Simulation summary

compound	symmetry	method	result
Mg₂HfC₂	P3̄m1, #164	r2SCAN+rVV10	calculated energy band gap 0.2 eV
wurtzite beryllium sulfide	-	r²SCAN	calculated minimum direct band gap 5.64 eV
NaSr₂ReO₆	I4/m, #87	an independent-particle absorption spectrum (r2SCAN, shifted to HSE06's gap)	birefringence at 589 nm 0.013; refractive index at 589 nm 2.23; calculated blueshift of the optical absorption onset from the electronic band gap 0.26 eV
Sc2AlB2	P63/mmc	r2SCAN+rVV10	ρ_calc 3.23 g/cm3; energy above the lowest-energy combination of other phases 109 meV/atom; E_coh 5.59 eV/atom; DOS(EF) 0.67 per eV per atom
NaPb₂NdS₄	P4/mmm, #123	r2SCAN+rVV10	ρ_calc 5.96 g/cm3; energy above the lowest-energy combination of other phases 56 meV/atom
SrRu₄Sb₁₂	Im3̄, #204	PBEsol, quasi-harmonic to first order	mean linear thermal expansivity at 300 K calculated with the PBEsol functional 8.8 ppm/°C; DFT-PBEsol average linear TEC in the range 300–1000 K 9.3 ppm/°C; GGA-PBEsol mean Grüneisen coefficient at 300 K 1.57; isochoric thermal pressure coefficient at 300 K calculated with the PBEsol functional 2.67 MPa/K
Ba₂NI	R3m, #160	r2SCAN+rVV10	V/N 31 Å3/atom
ordered Na₀.₅Li₀.₅NbO₃	P3̄1c, #163	r²SCAN	ρ_calc 4.27 g/cm3; energy above the lowest-energy combination of other phases 16 meV/atom; E_coh 6.01 eV/atom
DyPtGe	Pnma, #62	PBEsol, harmonic	maximum lattice vibrational frequency at the PBEsol level 233 cm-1; most negative phonon frequency (PBEsol, 0 if no imaginary modes) 0 cm-1; lowest Γ-point optical phonon frequency (PBEsol, negative if imaginary) 72 cm-1; mean vibration frequency ⟨ω⟩ of germanium atoms with the PBEsol functional 173 cm-1; PBEsol rms displacement of Ge along one axis at 298 K 0.079 angstrom; PBEsol rms displacement of Ge along one axis at 0 K 0.0398 angstrom
LiWSiN₃	P6₃mc, #186	r²SCAN	ρ_calc 7.42 g/cm3; E_coh 5.79 eV/atom
Li₃AuSe₂	R3̄c, #167	r2SCAN+rVV10	magnetic moment 0.0 μB per atom
thorium oxysulfide	P4/nmm, #129	r2SCAN, averaged at 300 K	mean hole effective mass mh* 0.86 mₑ
CuZnSeBr	Pmmn, #59	HSE06+D3	heat of formation -0.6 eV/atom
PbBi2S4	Pnma	r2SCAN, averaged at 300 K	mean hole effective mass mh* 0.52 mₑ
InPo	Fm3̄m, #225	r2SCAN+rVV10	V/N 32 Å3/atom
SrTiSiO5	C2/c	HSE	calculated energy band gap 4.5 eV